Calculated properties

When an interstitial Cl atom (Cl_i) in niobium disilicide in P6222 is calculated with LAK + defect scattering theory (remark: not checked against measurements; a host atom left its site as it relaxed; another form has nearly the same energy), the Δρ0,avg/c in the dilute limit is 81.1 μΩ cm per at.%.